Q: What does DFT (r2SCAN) give for polar orthorhombic (Pca21) HfO2 (clamped to the polar phase's (001) plane at +1% biaxial strain, in its own lowest orientation) (remark: not checked against measurements)?
A: The shortest pseudocubic lattice parameter is 5.006 Å, the intermediate edge length of the pseudocubic cell is 5.080 Å and the longest pseudocubic axis is 5.299 Å.

Q: What does r2SCAN+rVV10 give for antipolar o-Hf0.5Zr0.5O2 (Pbca) with 12.5% Er cation substitution compensated by 3.12% vacancies on the O sublattice (fully relaxed, single Hf14Zr14Er4O62 SQS) (remark: not checked against measurements)?
A: The shortest pseudocubic lattice parameter is 5.058 Å, the intermediate edge length of the pseudocubic cell is 5.122 Å and the longest pseudocubic axis is 5.255 Å.

Task: estimate the DFT (r2SCAN) result for Sn-substituted HfO2 (monoclinic, P21/c) with a Sn cation fraction of 6.25% (fully relaxed, single Hf30Sn2O64 SQS) (remark: not checked against measurements).
Answer: shortest pseudocubic lattice parameter 5.115 Å, intermediate edge length of the pseudocubic cell 5.172 Å and longest pseudocubic axis 5.305 Å

Task: estimate the DFT (r2SCAN) result for tetragonal Hf0.5Zr0.5O2 (P42/nmc) whose cation sites are 6.25% Y and 3.12% Ge and whose O sites are 1.56% vacant for charge compensation (fully relaxed, single Zr15Hf14Y2GeO63 SQS) (remark: not checked against measurements).
Answer: shortest pseudocubic lattice parameter 5.094 Å, intermediate edge length of the pseudocubic cell 5.095 Å and longest pseudocubic axis 5.186 Å

Task: estimate the r2SCAN+rVV10 result for the tetragonal polymorph of Hf0.5Zr0.5O2 (P42/nmc) with 3.12% of its cation sites taken by Ga and 3.12% by Ta (fully relaxed, single Hf15Zr15GaTaO64 SQS) (remark: not checked against measurements).
Answer: shortest pseudocubic lattice parameter 5.058 Å, intermediate edge length of the pseudocubic cell 5.059 Å and longest pseudocubic axis 5.197 Å

Task: estimate the DFT (r2SCAN) result for the tetragonal polymorph of ZrO2 (P42/nmc) with 9.38% of its cation sites taken by Sc and 9.38% by V (fully relaxed, single Zr26Sc3V3O64 SQS) (remark: not checked against measurements).
Answer: shortest pseudocubic lattice parameter 5.059 Å, intermediate edge length of the pseudocubic cell 5.104 Å and longest pseudocubic axis 5.230 Å

Task: estimate the DFT-PBEsol result for O-deficient, Ni-doped monoclinic Hf0.5Zr0.5O2 (P21/c), 9.38% of cation sites holding Ni and 4.69% of O sites empty for charge neutrality (fully relaxed, single Zr15Hf14Ni3O61 SQS) (remark: not checked against measurements).
Answer: shortest pseudocubic lattice parameter 5.121 Å, intermediate edge length of the pseudocubic cell 5.154 Å and longest pseudocubic axis 5.291 Å

Q: What does DFT-PBEsol give for O-deficient, Sc-doped monoclinic Hf0.5Zr0.5O2 (P21/c), 18.8% of cation sites holding Sc and 4.69% of O sites empty for charge neutrality (fully relaxed, single Hf13Zr13Sc6O61 SQS) (remark: not checked against measurements)?
A: The shortest pseudocubic lattice parameter is 5.128 Å, the intermediate edge length of the pseudocubic cell is 5.145 Å and the longest pseudocubic axis is 5.277 Å.

Q: What does DFT (r2SCAN) give for Si-doped tetragonal Hf0.5Zr0.5O2 (P42/nmc) with 6.25% of the cation sites substituted (fully relaxed, single Hf15Zr15Si2O64 SQS) (remark: not checked against measurements; the tetragonal cell is distorted, and is tetragonal only on average)?
A: The shortest pseudocubic lattice parameter is 5.052 Å, the intermediate edge length of the pseudocubic cell is 5.070 Å and the longest pseudocubic axis is 5.222 Å.

Q: What does DFT (LDA) give for monoclinic P21/c Hf0.5Zr0.5O2 co-doped with Y (6.25%) and Ta (6.25%) on the cation sublattice (fully relaxed, single Hf14Zr14Y2Ta2O64 SQS) (remark: not checked against measurements)?
A: The shortest pseudocubic lattice parameter is 5.076 Å, the intermediate edge length of the pseudocubic cell is 5.169 Å and the longest pseudocubic axis is 5.231 Å.

Task: estimate the r2SCAN+rVV10 result for scandium-doped Hf0.5Zr0.5O2 in the polar Pca2_1 phase, Sc on 6.25% of cation sites with compensating V_O on 1.56% of O sites (epitaxially strained to the (001) plane of the polar phase at +3% biaxial strain, in its own lowest-energy orientation, single Hf15Zr15Sc2O63 SQS) (remark: not checked against measurements).
Answer: shortest pseudocubic lattice parameter 4.950 Å, intermediate edge length of the pseudocubic cell 5.191 Å and longest pseudocubic axis 5.398 Å

Q: What does DFT-PBEsol give for antipolar orthorhombic (Pbca) HfO2 with Sr on 3.12% of the cation sites and compensating vacancies on 1.56% of the O sites (clamped to the polar phase's (111) plane at +1% biaxial strain, in its own lowest orientation, one quasi-random Hf31SrO63 cell) (remark: not checked against measurements)?
A: The shortest pseudocubic lattice parameter is 5.035 Å, the intermediate edge length of the pseudocubic cell is 5.088 Å and the longest pseudocubic axis is 5.258 Å.